Within DFT-PBE, ordered NiGe0.25Si0.75 (R3, No. 146) (biaxially strained by +3% in the (10-10) plane) is found to have an electronic density of states near the Fermi level (within about 0.2 eV) of 0.400 states/eV per atom, an E(ε) − E(0) of 14.03 meV per atom and an average in-plane stress (σ_xx + σ_yy)/2 (tensile > 0) of 6.048 GPa. Within DFT-PBEsol, Ta4Ru2C3N3 (P-62m, No. 189) (biaxially strained by +3% in the (10-10) plane) (remark: doubtful) is found to have an electronic density of states near the Fermi level (within about 0.4 eV) of 0.554 states/eV per atom. Within DFT-PBEsol, HfZr2TiO8 (P-4m2) is found to have a calculated band gap of 2.3 eV. Within PW91, ordered Zr0.5Ti0.5Si (Pmn21, No. 31) is found to have an electronic density of states near the Fermi level (within about 0.2 eV) of 0.307 states/eV per atom.